{"formula": "La2Co2NiPt", "sg": "Pmna", "case": "superlattice with a 2 + 2 repeat", "xc": "DFT-PBEsol", "mean Pt–neighbor distance (3 nearest neighbors) [Å]": 2.473}